First-principles data

- SbTiZr2 (I-4): DFT (r2SCAN) rms group velocity of electrons at the Fermi energy 1.34 10⁵ m/s
- Ca2C (Pnma): DFT (r2SCAN) net magnetization 0.00 μB/atom
- GeCl2 (P41212): optB86b-vdW calculated smallest direct band-gap energy Eg,dir 2.28 eV
- MoP2 (P-6m2): DFT (r2SCAN) average volume per atom 16.4 Å^3/atom
- YThTe4Cl (I4mm): r2SCAN+rVV10 calculated band gap 0.00 eV
- O3W (Pm-3m): hybrid DFT (HSE06) calculated band gap 1.71 eV; vs observed: O3W (P21/c): band gap = 2.7 eV
- O3Rb2Ti (I4mm): DFT (r2SCAN) formation enthalpy -2.44 eV atom⁻¹
- CaO6V2 (C2/m): G0W0@r2SCAN (without spin-orbit coupling, for such light atoms) calculated minimum direct band gap (G0W0+SOC) 4.42 eV, smallest vertical gap minus band gap by single-shot GW including spin-orbit effects 0.08 eV